DFT results

trigonal Ag2SrSe2 (P-3m1, #164) by r2SCAN -> high-frequency dielectric constant ε∞ (r2SCAN) 7.03
tetragonal Al2Zn5S8 (I-4m2, #119) by r2SCAN -> high-frequency dielectric constant ε∞ (r2SCAN) 5.12
cubic BiK3Te3 (P213, #198) by r2SCAN -> high-frequency dielectric constant ε∞ (r2SCAN) 5.42
La2Zn2O5 (Pnma) by r2SCAN -> high-frequency dielectric constant ε∞ (r2SCAN) 4.43
tetragonal CuSrSF (P4/nmm, #129) by r2SCAN -> high-frequency dielectric constant ε∞ (r2SCAN) 4.89
monoclinic Ga2Ag2TeSe3 (C2, #5) by r2SCAN -> high-frequency dielectric constant ε∞ (r2SCAN) 8.32
orthorhombic Tl2Li2GeTe4 (Fmm2, #42) by r2SCAN -> high-frequency dielectric constant ε∞ (r2SCAN) 10.02
3C-SiC by r2SCAN -> high-frequency dielectric constant ε∞ (r2SCAN) 6.52 [experiment: electronic permittivity = 6.48 (zincblende)]
orthorhombic GaInS3 (Cmc21, #36) by r2SCAN -> high-frequency dielectric constant ε∞ (r2SCAN) 5.94
monoclinic YCa2SbO6 (P21/c, #14) by r2SCAN -> high-frequency dielectric constant ε∞ (r2SCAN) 3.70
monoclinic Cd2Ge2As3P (C2, #5) by r2SCAN -> high-frequency dielectric constant ε∞ (r2SCAN) 13.23
cubic AlCsO2 (Fd-3m, #227) by r2SCAN -> high-frequency dielectric constant ε∞ (r2SCAN) 3.09